Calculated properties

crystal & space group & functional & density [g cm⁻³] & energy relative to the most stable decomposition products [meV atom⁻¹] & atomisation energy per atom [eV per atom] \\
\hline
CrHfTiO7 & C2 & r2SCAN+rVV10 & 4.37 & 84 & 6.30 \\